DFT results

clean (110) surface of tungsten, tetrakis(dimethylamido)hafnium adsorbed on a full inhibitor layer of hexanethiol (bound by HexSH → C6H13S* + ½ H2; 6.1 per nm²), A = 1.48 nm², P = 10 Pa | transition-state theory on r2SCAN+rVV10 (remark: not checked against measurements; with estimated vibrations) | log10 of the equilibrium site occupancy (fraction of sites) by the intact molecule at 250 °C, neglecting reactions: -11.1
AlN(0001), with NH2 on three in four of the top Al atoms and NH3 on the rest, carrying the product of N-H* + Mo(NMe2)4 → N-Mo(NMe2)3* + HNMe2, H2 adsorbed, A = 1.00 nm², P = 10 Pa | transition-state theory on optB88-vdW//r2SCAN+rVV10 (remark: not checked against measurements; its electronic state is in doubt; the polar slab has an unscreened field; the precursor's own reaction is doubtful; the reference surface relaxed to a lower form) | log10 of the equilibrium site occupancy (fraction of sites) by the intact molecule at 250 °C, neglecting reactions: -6.8